Simulation summary

MnNiP [P-62m], +2.4% biaxial strain in the (10-10) plane, other dimensions held by DFT-PBEsol => net magnetic moment μ 0.78 μB/atom
nickel metaphosphate [P-1] by DFT-r2SCAN => net magnetic moment μ 0.22 μB/atom
Fe6SnPb2Si3 [P3m1] by DFT-PBEsol => net magnetic moment μ 0.58 μB/atom
CrAlO2Cl2 [Pmm2], +1.5% uniaxial strain along [010] by LDA+U => net magnetic moment μ 0.50 μB/atom